DFT results

| Formula | Space group | Theory | Remark | ΔH_mix relative to Zr3Pt2NiAl3 (P-62m) and Zr3Pd2NiAl3 (P-62m) [meV/atom] |
|---|---|---|---|---|
| Al3 Ni1 Pd1 Pt1 Zr3 | P-6 | TPSS | doubtful: it includes the strain energy of another functional's geometry | -1.036 |